First-principles data

C-type Sc₂O₃, Al-for-Sc substitution adjacent to an O vacancy, q = +1, point group C1 / HSE06 at r²SCAN's lattice / minimum Al-O bond distance at the defect site 1.838 Å